DFT results

HfO2(-111) (monoclinic, hydroxylated, terminal OH 2.3/nm², bridging OH 2.3/nm²), band of the Mo-C stretch of C bonded to Mo and O (the higher in wavenumber of 2 such; one mode per cell) at the reacting site after the step Mo(CO)6 → Mo(CO)5* + CO, simulation cell of 1.3 nm² / rev-vdW-DF2 (remark: not checked against measurements; the product may have lower forms) / infrared band strength per cell for out-of-plane polarisation 6.7 km/mol
α-cristobalite SiO2(101) surface with 4.9 single silanol groups per nm², band of the bend of OH bonded to Si (the 3rd highest in wavenumber of 3 such; one mode per cell) at the reacting site before the step Ge-O-H* + Hf(NMe2)4 → Ge-O-Hf(NMe2)3* + HNMe2 (earlier: GeCl4 binds at O-H and loses Cl as HCl, then H2O replaces the grafted group's Cl with OH, releasing HCl (three times)), simulation cell of 1.6 nm² / r²SCAN+rVV10 (remark: not checked against measurements) / infrared band strength per cell for out-of-plane polarisation 37 km/mol
β-Si3N4(0001) with NH2 and NH coverages of 6.0 and 6.0 nm⁻², band of the antisymmetric N-H stretch of NH2 bonded to Hf (the higher in wavenumber of 2 such; one mode per cell) at the reacting site after the step N-HfCl2(NH2)* + NH3 → N-HfCl(NH2)2* + HCl (earlier: HfCl4 binds at N-H and loses Cl as HCl, then NH3 replaces the grafted group's Cl with NH2, releasing HCl), simulation cell of 1.5 nm² / r²SCAN+rVV10 (remark: not checked against measurements; the product may have lower forms) / infrared band strength per cell for out-of-plane polarisation 0.7 km/mol
otherwise clean Si(001)-(2×1) surface, band of the bend of SiH bonded to three Si (2 modes per cell) at the reacting site before the step Br* + H* → HBr(g) (at the two atoms of one dimer (Si-Br and Si-H)), simulation cell of 2.4 nm² / r²SCAN+rVV10 (remark: not checked against measurements) / infrared band strength per cell for out-of-plane polarisation 0.0 km/mol
bare Mo(110) surface, band of the umbrella of CH3 bonded to three Mo (mixed with the antisymmetric deformation of CH3 bonded to three Mo; one mode per cell) at the reacting site after the step AlMe2(OiPr) → AlMe(OiPr)* + Me*, simulation cell of 1.1 nm² / rev-vdW-DF2 (remark: not checked against measurements; the product may have lower forms) / infrared band strength per cell for out-of-plane polarisation 8.3 km/mol
hydroxylated α-Al2O3(0001), with 15.3 bridging OH per nm², band of the antisymmetric C-H stretch of CH2 bonded to C and Si (mixed with the antisymmetric C-H stretch of CH3 bonded to C; one mode per cell) at the reacting site after the step O-H* + Si(nPr)Cl3 → O-Si(nPr)Cl2* + HCl, 1.4 nm² cell / r²SCAN+rVV10 (remark: not checked against measurements; the product may have lower forms) / infrared band strength per cell for out-of-plane polarisation 0.2 km/mol